{"compound": "C6H4N4O3Zn", "space_group": "P2_1/c", "method": "r2SCAN+rVV10", "formation energy [eV/atom]": -0.21}
{"compound": "Tl4MnPu3O12", "space_group": "Im-3m", "method": "r2SCAN+U", "formation energy [eV/atom]": -2.02}
{"compound": "PmTbS3", "space_group": "Pnma", "method": "DFT-r2SCAN", "formation energy [eV/atom]": -2.41}
{"compound": "CsRbZn2As2", "space_group": "P-3m1", "method": "r2SCAN+rVV10", "formation energy [eV/atom]": -0.57}
{"compound": "CaY2Rh9", "space_group": "R-3m", "method": "DFT-r2SCAN", "formation energy [eV/atom]": -0.50}
{"compound": "Y3RhPt2", "space_group": "Cmmm", "method": "DFT-r2SCAN", "formation energy [eV/atom]": -1.14}
{"compound": "BaLuCuSe2S", "space_group": "Cmcm", "method": "DFT-r2SCAN", "formation energy [eV/atom]": -1.86}
{"compound": "Zr2ZnP", "space_group": "Amm2", "method": "DFT-r2SCAN", "formation energy [eV/atom]": -0.94}
{"compound": "Cu14AuAl", "space_group": "Amm2", "method": "DFT-r2SCAN", "formation energy [eV/atom]": -0.04}
{"compound": "BiCoVO5", "space_group": "P-1", "method": "r2SCAN+U", "formation energy [eV/atom]": -1.86}
{"compound": "RbTlZnF6", "space_group": "P312", "method": "DFT-r2SCAN", "formation energy [eV/atom]": -2.44}
{"compound": "Pt2RhO6", "space_group": "C2/m", "method": "r2SCAN+rVV10", "formation energy [eV/atom]": -0.65}
{"compound": "RbIrO4", "space_group": "C2/c", "method": "DFT-r2SCAN", "formation energy [eV/atom]": -0.98}
{"compound": "La2Ni3RhGa4", "space_group": "P-4m2", "method": "DFT-r2SCAN", "formation energy [eV/atom]": -0.65}
{"compound": "MnFe2Co3", "space_group": "P4/mmm", "method": "DFT-r2SCAN", "formation energy [eV/atom]": -0.23}
{"compound": "CuCoCrO4", "space_group": "P4_122", "method": "r2SCAN+U", "formation energy [eV/atom]": -1.51}
{"compound": "Ag7Al", "space_group": "Fm-3m", "method": "DFT-r2SCAN", "formation energy [eV/atom]": -0.02}
{"compound": "CdNiPuO6", "space_group": "C2/c", "method": "r2SCAN+U", "formation energy [eV/atom]": -1.63}
{"compound": "K2PuO4", "space_group": "I4/mmm", "method": "DFT-r2SCAN", "formation energy [eV/atom]": -2.48}
{"compound": "PuSi2", "space_group": "I41/amd", "method": "DFT-r2SCAN", "formation energy [eV/atom]": -0.59}
{"compound": "Ca2Pd5Cu5", "space_group": "Pmmm", "method": "DFT-r2SCAN", "formation energy [eV/atom]": -0.38}
{"compound": "Sr3Au4Bi2", "space_group": "C2/m", "method": "r2SCAN+rVV10", "formation energy [eV/atom]": -0.78}
{"compound": "YCu8Al4", "space_group": "I4/mmm", "method": "DFT-r2SCAN", "formation energy [eV/atom]": -0.26}
{"compound": "HfFeRuGa", "space_group": "I-4m2", "method": "DFT-r2SCAN", "formation energy [eV/atom]": -0.37}